DFT results

Q: What does r2SCAN+rVV10 with HSE06 band edges give for substitutional Bi on the Al site in B3 AlSb (best-case growth conditions for incorporation, μ_Bi = -0.03 eV and μ_Al = -0.48 eV with the elemental standard states as zero) (remark: not checked against measurements)?
A: The formation energy in the +2 charge state with the Fermi level at the valence band maximum is 0.41 eV, the formation energy in the +1 charge state with the Fermi level at the valence band maximum is 0.62 eV, the formation energy in the 0 charge state with the Fermi level at the valence band maximum is 1.34 eV, the formation energy in the -1 charge state with the Fermi level at the valence band maximum is 3.29 eV, the formation energy in the -2 charge state with the Fermi level at the valence band maximum is 5.14 eV and the formation energy with the Fermi level at midgap is 1.34 eV.

Q: What does r2SCAN+rVV10 give for the band of the rock of CH3 bonded to O (6 modes per cell) at the reacting site before the step O-Hf(OMe)3* + H2O → O-Hf(OH)(OMe)2* + MeOH (earlier: Hf(OMe)4 monomer binds at O-H and loses OMe as MeOH) on α-cristobalite SiO2(101) with 4.9 single silanols per nm² (1.6 nm² cell) (remark: such values missed their lab check in r2SCAN+rVV10)?
A: The intensity-weighted mean harmonic frequency is 1180 1/cm and the harmonic frequency with H replaced by D is 913 1/cm.

Task: estimate the DFT (r2SCAN) result for a Ga atom (bonded to 4 O; to 5 O without the defect; 3.03 Å from the defect) at an O vacancy holding one H (charge +1; as H on metal; the missing O was bonded to 1 In and 3 Ga; nearest metals Ga at 1.9 Å, Ga at 1.9 Å, Ga at 2.4 Å, In at 2.7 Å and Ga at 3.2 Å) in amorphous In-Ga oxide (In:Ga = 1:2) (remark: such values missed their lab check; a learned potential made the glass).
Answer: C_Q (e²qQ/h) of ⁷¹Ga -17.3 MHz and electric-field-gradient (EFG) asymmetry η 0.72

Q: What does TASK give for defect complex of C_O and H near the interface of amorphous HfO2 on amorphous InGa3Zn2O8 (0.1 Å into the amorphous HfO2 from interface 1) (remark: one site in one model; a metastable level in HSE06; the glass itself may hold the carrier; the passivant doesn't stay bonded at the defect; includes a wider rearrangement of the stack; its depth differs with its charge; the same calculation in HSE06 missed its lab check)?
A: The +4/+3 trap level above the valence band edge of amorphous InGa3Zn2O8 is 1.97 eV and the +3/+2 trap level above the valence band edge of amorphous InGa3Zn2O8 is 2.36 eV.